| crystal | space group | method | energy of formation [eV/atom] |
|---|---|---|---|
| rhombohedral Na₂TaNbO₆ | R3 | r2SCAN | -2.86 |